DFT results

compound & system & functional & remark & result \\
\hline
SnSSe on ZrSe₂ with the S plane at the interface (S-Sn-Se upward), AbC BcA stacking & sites labeled bottom to top, uppercase for anions and lowercase for cations, strained to the same lattice parameter & HSE06-D3(BJ) on r²SCAN+rVV10 geometries & not checked against measurements; sensitive to the layer spacing, which this method didn't relax & total energy relative to the AbC AbC-stacked bilayer 32.94 meV per unit cell \\
HfSSe on HfS₂ with the Se plane at the interface (Se-Hf-S upward), midway between AbC AbC and AbC BcA stacking & sites labeled bottom to top, uppercase for anions and lowercase for cations, strained to the same lattice parameter & DFT (LDA) & not checked against measurements & total energy relative to the AbC AbC-stacked bilayer 33.75 meV per unit cell; distance from the top atomic plane of the lower layer to the bottom atomic plane of the upper layer 3.021 angstrom; potential step (top vacuum minus bottom vacuum) 59.3 mV \\
a bilayer of SnSSe (S-Sn-Se from the bottom) on HfSe2 midway between AbC AbC and AbC BcA stacking & sites lettered from the bottom, anions in capitals, strained to a common lattice & HSE06-D3(BJ) on r²SCAN+rVV10 geometries & not checked against measurements; sensitive to the layer spacing, which this method didn't relax & total energy relative to the AbC AbC-stacked bilayer 39.05 meV per unit cell \\
a bilayer of SnSSe (S-Sn-Se from the bottom) on SnSe2 with its upper layer shifted 5/12 of the cell's long diagonal from AbC CaB stacking & sites lettered from the bottom, anions in capitals, strained to a common lattice, AbC AbC is at 1/3 & r²SCAN+rVV10 & not checked against measurements & total energy relative to the AbC AbC-stacked bilayer 12.27 meV per unit cell; distance from the top atomic plane of the lower layer to the bottom atomic plane of the upper layer 3.131 angstrom; potential step (top vacuum minus bottom vacuum) 228.4 mV \\
heterobilayer of PtSSe atop PtSe₂ obtained from AbC CaB stacking by shifting the upper layer 5/6 of the cell's long diagonal, S-Pt-Se from the bottom & bottom-up stacking notation with anions in capitals, lattice-matched by strain, the AbC AbC registry lies at 1/3 & r²SCAN+rVV10 & not checked against measurements & total energy relative to the AbC AbC-stacked bilayer 84.93 meV per unit cell; distance from the top atomic plane of the lower layer to the bottom atomic plane of the upper layer 3.423 angstrom; potential step (top vacuum minus bottom vacuum) 595.7 mV \\
bilayer of ZrSSe (Se-Zr-S from the bottom) on ZrSSe (S-Zr-Se from the bottom) midway between AbC AbC and AbC BcA stacking & stacking order: bottom → top, anions: uppercase & DFT (LDA) & not checked against measurements & total energy relative to the AbC AbC-stacked bilayer 45.05 meV per unit cell; distance from the top atomic plane of the lower layer to the bottom atomic plane of the upper layer 3.016 angstrom \\
parallel bilayer of CdBr2 midway between AbC AbC and AbC BcA stacking & stacking order: bottom → top, anions: uppercase & optB86b-vdW & not checked against measurements; sensitive to the choice of valence shells & total energy relative to the AbC AbC-stacked bilayer 15.02 meV per unit cell; distance from the top atomic plane of the lower layer to the bottom atomic plane of the upper layer 3.265 angstrom \\
parallel bilayer of CdI2-type ZnBr2 on ZrSe2 in AbC CaB stacking & sites labeled bottom to top, uppercase for anions and lowercase for cations, strained to the same lattice parameter & DFT (LDA) & not checked against measurements; rough, as the gap is nearly or fully closed & total energy relative to the AbC AbC-stacked bilayer 62.78 meV per unit cell; distance from the top atomic plane of the lower layer to the bottom atomic plane of the upper layer 3.633 angstrom; potential step (top vacuum minus bottom vacuum) 177.9 mV \\
bilayer of SnSSe (S-Sn-Se from the bottom) in AbC BcA stacking & stacking order: bottom → top, anions: uppercase & DFT (LDA) & not checked against measurements & total energy relative to the AbC AbC-stacked bilayer 35.03 meV per unit cell; distance from the top atomic plane of the lower layer to the bottom atomic plane of the upper layer 2.941 angstrom; potential step (top vacuum minus bottom vacuum) 536.6 mV; rigid-layer shear (C) mode frequency 14.7 cm^-1; out-of-plane rigid-layer mode frequency 29.1 cm^-1 \\
parallel bilayer of MgBr2 with its upper layer shifted 7/12 of the cell's long diagonal from AbC CaB stacking & in-plane positions lettered from the bottom up, anions as capitals, AbC AbC corresponds to 1/3 & r²SCAN+rVV10 & not checked against measurements & total energy relative to the AbC AbC-stacked bilayer 6.99 meV per unit cell; distance from the top atomic plane of the lower layer to the bottom atomic plane of the upper layer 3.360 angstrom \\
bilayer of BiTeBr (Te-Bi-Br from the bottom) in AbC CaB stacking & stacking order: bottom → top, anions: uppercase & HSE06-D3(BJ) on r²SCAN+rVV10 geometries & not checked against measurements; sensitive to the layer spacing, which this method didn't relax & total energy relative to the AbC AbC-stacked bilayer 143.50 meV per unit cell \\
parallel bilayer of CdI₂-type PbCl₂ in AbC BcA stacking & stacking order: bottom → top, anions: uppercase & DFT (LDA) & not checked against measurements & total energy relative to the AbC AbC-stacked bilayer -24.88 meV per unit cell; distance from the top atomic plane of the lower layer to the bottom atomic plane of the upper layer 2.458 angstrom; rigid-layer shear (C) mode frequency 22.7 cm^-1; out-of-plane rigid-layer mode frequency 28.7 cm^-1 \\
AbC BcA-stacked parallel MgI₂ bilayer & stacking order: bottom → top, anions: uppercase & DFT (LDA) & not checked against measurements & total energy relative to the AbC AbC-stacked bilayer 3.77 meV per unit cell; distance from the top atomic plane of the lower layer to the bottom atomic plane of the upper layer 3.404 angstrom; rigid-layer shear (C) mode frequency 12.8 cm^-1; out-of-plane rigid-layer mode frequency 26.3 cm^-1 \\